crystal; symmetry; functional; result
KLiTiF5; No. 129; r²SCAN+U; "crystal density 3.17 g/cm³; energy above the convex hull of competing phases 89 meV per atom"
Sb2TeSe2; No. 160; diffusion Monte Carlo on cohesion (with LDA's fixed nodes); DMC cohesive energy 2.81 eV/atom
Mg8GeSi3O16; No. 115; r²SCAN; total magnetic moment per atom 0.0 μB per atom
Li3NbTe4; P-43m; r²SCAN; atomic volume 37 Å^3/atom
GeBPO5; No. 1; r²SCAN+rVV10; total magnetic moment per atom 0.0 μB per atom
YInTiO5; P-4m2; r²SCAN; ΔE_f -3.0 eV/atom
KV3Si6O17; No. 12; r²SCAN+U+rVV10; atomic volume 12 Å^3/atom
MgB3C2N; No. 15; r²SCAN; compression modulus 153 GPa